A neutral Sb vacancy (next to 1 Al and 3 In) in InAl2AsSb2 in P1 (48-atom cell, from the pure elements) was studied in DFT-r2SCAN (remark: doubtful), where its energy of formation equals 2.04 eV. Within DFT-HSE06, Y2PdAg(110) surface in P4/mmm (5.0 Å film) is found to have a near-Fermi-level density of states (DOS, window half-width ≈ 0.2 eV) of 0.773 states/eV per atom. Within SOGGA, Ni2Sn in P6_3/mmc is found to have a near-Fermi-level density of states (DOS, window half-width ≈ 0.2 eV) of 0.629 states/eV per atom. La2BiS in R-3m was studied in DFT-PBEsol, where its near-Fermi-level density of states (DOS, window half-width ≈ 0.2 eV) equals 0.512 states/eV per atom, its ⟨v_F⟩ equals 4.348 10⁵ m/s, its G_H equals 35.13 GPa, its isotropic Young's modulus in the Voigt–Reuss–Hill (VRH) scheme equals 89.78 GPa, its elastic stiffness c11 equals 111.6 GPa and its elastic stiffness c12 equals 35.91 GPa. Within DFT-PBEsol, the point defect I_Po in ThOPo in P4/nmm (1 in 8) is found to have a unit cell dimension a of 4.037 Å, a lattice parameter c of 8.761 Å, a mean distance between the dopant and its 8 nearest neighbours of 3.440 Å and a lattice volume change on a per-atom basis of -0.389 %. Rb2TeAt6(101) surface in I4/m (20.2 Å film) was studied in MS1, where its valence band maximum below the vacuum level equals 5.52 eV. Within HLE16, Ge4SeTe2S in Cm (remark: doubtful) is found to have an optical absorption threshold at 10 per micron of 0.925 eV and an index of refraction n for 589 nm light of 4.513. Within SG4, MgBe7C4 in P-43m is found to have an average volume per atom of 7.5 A^3/atom.